Simulation summary

At the SCAN level, La₃Al₃Ga₂SnO₁₄ [P321, #150] (remark: doubtful: it includes the strain energy of another functional's geometry) shows an enthalpy of mixing ΔH_mix from the P321 end members La₃Ga₅SnO₁₄ and La₃Al₅SnO₁₄ of 6.997 meV atom⁻¹.